Calculated properties

elementary step HCOOH* + O* ⟶ HCOO* + OH* on O-precovered Ru(0001) at 9.8 O per nm², 1.02 nm² of surface per periodic cell | harmonic transition-state theory on RPBE//rev-vdW-DF2 (remark: the saddle is mainly another motion than the bond's breaking; may be too fast, as any rise to the separated fragments isn't counted) | 300 °C reverse rate constant per site at unit coverages, log10(k/s⁻¹) 5.4
NH3 on Br-precovered Mo(321) (6.3 Br/nm²), 1.11 nm² of surface per periodic cell | RPBE//rev-vdW-DF2 (remark: the same calculation in rev-vdW-DF2 missed its lab check on clean surfaces; the layer rearranges into a higher form than its reference, and a lower one may exist) | surface binding energy of the adsorbate, E_b (negative if bound) -0.46 eV | change in E_ads with respect to the pristine surface (positive = less strongly bound) 0.30 eV
silicon, Mg interstitial, defect with full tetrahedral symmetry, q = +1 | RPBE at r²SCAN's lattice (remark: may depend on the cell's size and k-points) | interatomic distance d_Mg–Si from the defect Mg, averaged over 4 adjacent Si atoms 2.512 Å
hydroxylated α-Al2O3(0001), with 15.3 bridging OH per nm², ordered monolayer of the aminosilane C16H34F3NSi (O-H* + R-SiMe2(NMe2) → O-SiMe2R* + HNMe2, R = 12,12,12-trifluorododecyl), 2.04 molecules per nm², 2 per cell | rev-vdW-DF2 (remark: this kind of calculation missed its lab check; such changes were mostly too negative) | work function shift ΔΦ on coating (vacuum-level step, excluding band bending) 0.67 eV
amorphous In-Ga-Zn oxide (In:Ga:Zn = 2:3:1), O atom (bonded to 2 Ga and 1 Zn; to 2 Ga and 2 Zn without the defect; 3.72 Å from the defect) at interstitial H (charge -1; as a hydroxyl; nearest metals Zn at 2.3 Å, Ga at 2.5 Å, In at 2.7 Å, In at 3.0 Å and Ga at 3.1 Å) | HSE06 on r²SCAN geometries (remark: such values missed their lab check; a learned potential made the glass; it may ionize in a larger cell; metals trap two of the electrons, and in HSE06 such forms are almost never as stable as charge +1; includes a lasting rearrangement of the glass) | C_Q(¹⁷O) 5.91 MHz
layered hexagonal GaN doped with 4.17 cat% Fe, held flat, fully relaxed, single Ga46Fe2N48 SQS | r²SCAN+rVV10 | effective number of nearest neighbors of Ga 3.5 | mean bond distance of Ga to its bonded neighbours 1.937 Å | effective number of nearest neighbors of Fe 3.6 | mean bond distance of Fe to its bonded neighbours 1.965 Å | effective number of nearest neighbors of N 3.5 | mean bond distance of N to its bonded neighbours 1.938 Å
OH-terminated m-HfO2(-111) (terminal OH: 2.3 nm⁻², bridging OH: 2.3 nm⁻²), surface Hf atom (bonded to 6 O, and to O of the adsorbate; 1.8 Å below the adsorbate-free surface's top heavy atom; one of 2 alike) beside reacted 2,2,6,6-tetramethyl-3,5-heptanedione (enol) (split into C11H19O2 (on Hf) and H (on O)), surface concentration Γ = 0.57 nm⁻² | HSE06 ΔSCF on r²SCAN+rVV10 geometries (remark: its lab check passed, but had no case like this; other products may be lower; less sure for a transition metal in a compound) | Hf 4f7/2 core-level shift with respect to the substrate line 0.14 eV
polar orthorhombic (Pca21) HfO2 with Al on 6.25% of the cation sites and V on 6.25% of the cation sites, stress-free, one Hf28Al2V2O64 SQS, homogeneous ferroelectric reversal, oxygen shifting across the cation planes via the Pbcm phase | r²SCAN+rVV10 | mean displacement of the anion sublattice relative to the cation sublattice 0.920 Å | path-averaged effective charge of an anion -2.02 e
MoI4* → MoI3* + I* on Mo-precovered, Si-terminated tetragonal MoSi2(112) (19.4 Mo/nm²), 1.24 nm² of surface per periodic cell | harmonic transition-state theory on rev-vdW-DF2 (remark: this method missed its lab check on clean surfaces' barriers; the barrier may be too high, as the path starts above the reactants' lowest state; the surface itself rearranges; the layer rearranges into a lower form than its reference; only an estimate, as no saddle converged; may be too fast, as any rise to the separated fragments isn't counted; further bonds break past the saddle) | log₁₀ of the surface reaction probability per collision from the gas phase at 300 °C 0.0
interstitial oxygen in amorphous indium gallium zinc oxide (In:Ga:Zn = 3:1:2), site hosting a peroxide anion at net defect charge 0, cation–O distances 1.99 Å (Zn), 2.29 and 2.36 Å (both In) for one atom, 2.15 and 2.48 Å (both In) for the other | HSE (remark: a learned potential made the glass; not checked against measurements, and a related check on crystals missed; the RPA puts such levels lower in energy; one site in one model) | (0/2-) transition level below the conduction band 0.85 eV
Cu (Fm-3m), Co-H pair (Co on Cu's site and interstitial H), 108-site supercell | r²SCAN (remark: not checked against measurements; a lower filling of the d orbitals may be missing; only an order of magnitude, with no vibrational entropy) | log₁₀ K_pair at 100 °C (dilute-limit equilibrium ratio of pair concentration to the product of isolated-solute concentrations, all per host atom) 2.1 | log₁₀ K_pair at 400 °C (dilute-limit equilibrium ratio of pair concentration to the product of isolated-solute concentrations, all per host atom) 1.8
Ge(111):H (1 H per top Ge), etch step (*Ge)3Ge(OH) + H2O(g) → (*Ge)2Ge(OH)2 + *GeH (H2O breaking the Ge-Ge back bond), computational cell spanning 1.25 nm² in the surface plane | rev-vdW-DF2//r²SCAN+rVV10 (remark: r2SCAN+rVV10 missed its lab check on barriers) | E_a (from the adsorbed state) 2.08 eV | TS energy relative to isolated reactants 1.70 eV | back-reaction barrier 1.02 eV
Si0.5Ge0.5(100)-(2×1), with one H on each dimer atom, band of the Hf-N stretch of N bonded to two C and Hf (mixed with the rock of CH3 bonded to C; 2 modes per cell) at the reacting site after the step Si-H* + Hf(NEtMe)4 → Si-Hf(NEtMe)3* + HNEtMe, 1.2 nm² cell | r²SCAN+rVV10 (remark: one random arrangement of the alloy; the product may have lower forms) | mean harmonic wavenumber weighted by IR intensity 585 1/cm | harmonic wavenumber after deuteration (H → D) 509 1/cm
(101)-oriented alpha-cristobalite SiO2 with 4.9 Q3 Si-OH surface sites per nm², band of the O-H stretch of OH bonded to Hf (the higher in wavenumber of 2 such; one mode per cell) at the reacting site after the step Hf-O-H* + Ti(OMe)4 → Hf-O-Ti(OMe)3* + MeOH (earlier: HfCl4 binds at O-H and loses Cl as HCl, then H2O replaces the grafted group's Cl with OH, releasing HCl (three times)), cell covering 1.6 square nanometres | r²SCAN+rVV10 (remark: such values missed their lab check in r2SCAN+rVV10; the product may have lower forms) | wave number (harmonic) 3892 1/cm | anharmonic wavenumber ν̃_anh (Morse approximation) 3707 1/cm | harmonic wavenumber after deuteration (H → D) 2836 1/cm
bixbyite In2O3 (Ia-3), Si on In's site next to Zn on In's site, charge +1, spin 1/2, on the In site with 6 O at a mean 2.19 Å and the In site with 6 O at a mean 2.19 Å, about C1 symmetry, nucleus: In with 6 O at 2.14 to 2.41 Å, 2.19 Å from the atom with the most spin | PBEsol on HSE06 geometries (remark: a lower, rearranged state exists) | C_Q(¹¹⁵In) 201 MHz | ∫(ρ↑ − ρ↓) dV over the atom's Voronoi cell -0.001 electrons
aqueous cleavage of the Si-O bond of Si(OH)2-O in the ring Si(OH)2O(SiH2O)3 (a cluster model of SiO2) by H2PO4⁻, 1 M etchant, 3 more waters treated explicitly, associative channel | LC-ωPBE-D3(BJ)/SMD//B3LYP-D4 (remark: this method missed its lab check; in ωB97M-V/SMD it lies below a neighboring minimum, so is no barrier from that side) | G_rel of the 3rd TS (Si-O bond-breaking step, T = 25 °C, zero at isolated reactants) 63.0 kJ mol⁻¹
RhCl3 on Rh(111) with 7.0 preadsorbed CH3 per nm², 1.01 nm² of surface per periodic cell | rev-vdW-DF2 (remark: this method missed its lab check on clean surfaces) | surface binding energy of the adsorbate, E_b (negative if bound) -3.62 eV
wurtzite AlN (P63mc), Fe on Al's site, charge +2, 3 unpaired electrons, no free-carrier scattering, 1e20 defects/cm³ | r²SCAN + T-matrix and Boltzmann transport (remark: this method missed its lab check on dopants that give free carriers; leaves out scattering by the defect's spin or reorientation; rough, as its electronic state depends on the k-points; the force constants are rough) | average defect scattering rate of 2 THz phonons from mass contrast alone 0.14 ns⁻¹ | average defect scattering rate of 3 THz phonons from mass contrast alone 0.87 ns⁻¹ | average defect scattering rate of 4 THz phonons from mass contrast alone 3.7 ns⁻¹ | average defect scattering rate of 6 THz phonons from mass contrast alone 53 ns⁻¹ | average defect scattering rate of 8 THz phonons from mass contrast alone 53 ns⁻¹ | average defect scattering rate of 12 THz phonons from mass contrast alone 41 ns⁻¹
layered hexagonal (held flat) GaN with Be on 16.7% of the cation sites and Ti on 16.7% of the cation sites, stress-free, one quasi-random Ga32Be8Ti8N48 cell | r²SCAN+rVV10 | average Bader charge of Ga 1.70 e | average Bader charge of Be 1.74 e | average Bader charge of Ti 2.05 e | average Bader charge of N -1.76 e
gaseous ReO2Cl2, name: dichlorodioxorhenium | G0W0@ωB97X-D3(BJ)//ωB97X-D3(BJ) (remark: not checked against measurements) | binding energy of occupied level 19, counted from the highest, with levels of like energy grouped 30.2 eV
gaseous Co(CO)2(NO)(PMe3), name: dicarbonyl(nitrosyl)(trimethylphosphine)cobalt | binary-encounter-Bethe (BEB) theory on Hartree-Fock orbitals with an ωB97M-V threshold (remark: not checked against measurements; its ionization threshold is unsure; spin-contaminated) | total electron ionization (EI) cross-section maximum 21.4 Å² | electron energy at the ionization cross section maximum 91 eV
gallium nitride, substitutional P on the N site adjacent to a N vacancy, N↑ − N↓ equivalent to 1 μB at q = +2 and 0 μB at q = +1 | HSE (remark: one charge is never the lowest (negative U); such values missed their lab check) | luminescence band width at 0 K for capture of an electron by the defect with charge +2 0.41 eV
Fe_6 on single-layer MoSe2, unreacted with the surface | r²SCAN+rVV10 (remark: this method missed its lab check; rests on an intact structure that is metastable against reacting with the surface; the flat form isn't level) | ΔE(upright or heaped − flat-lying) -1.58 eV
amorphous In-Zn-O with In:Zn = 2:1, O atom (of those within 4 Å) whose 1s level changes most at an O vacancy (charge 0) | r²SCAN ΔSCF (remark: not checked against measurements; a learned potential made the glass; some sites may ionize in a larger cell; some sites aren't minima in HSE06; some sites include a lasting rearrangement of the glass) | mean shift in O 1s core-electron binding energy (ΔCEBE) across the 5 sites whose first coordination shell is 4 In, measured from the O average in the defect-free film -0.08 eV
amorphous Ga-Zn-O with Ga:Zn = 5:1, O atom (bonded to 3 Ga; 2.64 Å from the defect) (the higher in coupling of 2 such) at an O vacancy with one H 4.0 Å away (charge +1; as H on metal; the missing O was bonded to 3 Ga; the metals nearest to the vacant site are Ga at 1.7 Å, Ga at 2.1 Å, Ga at 2.4 Å, Ga at 3.0 Å and Ga at 3.4 Å) | HSE06 on r²SCAN geometries (remark: such values missed their lab check; a learned potential made the glass; includes a lasting rearrangement of the glass) | C_Q(¹⁷O) 5.30 MHz
amorphous In-Ga oxide (In:Ga = 1:1), O atom (bonded to 3 In and 1 Ga at 2.09 to 2.51 Å), defect-free, quenched sample 8 | LAK on r²SCAN geometries (remark: such values missed their lab check; a learned potential made the glass) | C_Q(¹⁷O) -3.34 MHz
rutile GeO2 (P42/mnm), Ag migration by the interstitial mechanism, path: the lowest for long-range travel along one line, charge +2 | GGA-PBEsol (remark: the supercell may bias an open shell's anisotropy; not checked against measurements) | lowest principal component of the activation elastic dipole tensor, transition state minus the orientation average of the ground state (positive if the crystal expands) -1.8 eV | ΔP_2 (ΔP_1 ≤ ΔP_2 ≤ ΔP_3), principal values of the saddle-point elastic dipole minus the orientation-averaged ground-state dipole, positive = expansive -0.7 eV | highest principal value of the activation elastic dipole tensor (saddle point minus orientation-averaged ground state, positive for expansion) -0.7 eV
Ti diffusion in bulk Ir | RPBE (remark: the same calculation in r2SCAN missed its lab check) | overall diffusion activation energy (migration plus any defect formation) 4.16 eV
bilayer of GaSe-type Ga2SeTe (Se-Ga-Ga-Te from the bottom) on SnSe2 sliding from AbC AbbA to AbC BccB stacking, stacking order: bottom → top, anions: uppercase, in-plane lattices: strained to match | r²SCAN+rVV10 (remark: not checked against measurements) | lattice parameter a 3.866 Å | equibiaxial strain in the SnSe2 layer 1.31 % | biaxial strain of the GaSe-type Ga2SeTe (Se-Ga-Ga-Te from the bottom) layer -1.25 % | magnitude of the electrostatic potential step across a lone GaSe-type Ga2SeTe layer on this lattice 0.339 V | change in the electrostatic potential discontinuity, top-side minus bottom-side vacuum 9.4 mV | switchable vertical polarization in 2D (half the absolute difference in areal dipole density between the two states) 0.041 pC/m
borosilicate glass with a 4:15 molar ratio of boron to silicon (model composition Si30B8O72), one N2 molecule, energetically preferred site in one glass model, centered 3.52 Å from the nearest atom of the unperturbed network, closest approach N–O at 3.24 Å | r²SCAN on r²SCAN+rVV10 geometries (remark: not checked against measurements; the glass is a bond-switching model) | incorporation energy relative to the isolated gas species (negative if bound) -0.11 eV
single In adatom on the Au(111) surface | r²SCAN+rVV10 (remark: this method missed its lab check on metal adatoms) | adatom adsorption energy, E_ads = E(slab+atom) − E(slab) − E(atom) -2.970 eV
two-atom system of uncharged Re and Os in free space, state: lowest found, energy reference: free atoms | scalar-relativistic MP2 (remark: not checked against measurements; lacks spin-orbit coupling, which matters here; far from CCSD(T), as second order isn't enough) | interaction energy at a separation of 1.5 Å 16.14 eV | interaction energy at a separation of 1.6 Å 5.943 eV